Simulation summary

orthorhombic Na7Fe2O2Cl9 (space group Immm) | r2SCAN+U+rVV10 | largest atomic moment 3.91 μB | magnetisation 0.00 T | lead of parallel spins over the best other order -100 meV per magnetic atom
monoclinic Pb3Cr2O8 (space group C2/c), bands: r2scan | r2SCAN | width W of the frontier d bands 0.85 eV | strongest hopping in the frontier d bands 0.088 eV | dimensions in which the strong hoppings join the ions 3 | spread of the frontier d orbitals' levels 0.12 eV